First-principles data

With SevenNet-0 (machine-learned potential), we obtain for CsMgAgSe2 (space group Cmme) a min. optical phonon freq. at Γ (imag. as negative) of 22.91 cm-1.